formula, space group, theory, formation energy per atom [eV per atom], experiment
Sr(ClO3)2, Fdd2, r2SCAN+rVV10, -0.93, formation enthalpy = -744 kJ/mol (orthorhombic)